Simulation summary

LDA predicts that Sb₂InSn [P4/mmm] ((001)-plane biaxial strain: -3%) (remark: doubtful: the k-mesh, or the interpolation on it, may be too coarse) has a density of electronic states g(E) within roughly 0.2 eV on either side of the Fermi level of 0.498 states/eV per atom and an average Fermi velocity of 9.164 10⁵ m/s.
PET-OMat-S (machine-learned potential) gives SnSi₆C₇ [Imm2] an arithmetic mean of the Voigt and Reuss shear moduli of 159.9 GPa, a modulus of elasticity (Hill average) of 374.6 GPa, a Poisson's ratio νH in the Hill approximation of 0.171, an empirically predicted hardness HV of 24.15 GPa, an aggregate compressional wave velocity VP of 10.12 km/s and a shear sound speed (polycrystalline) of 6.377 km/s.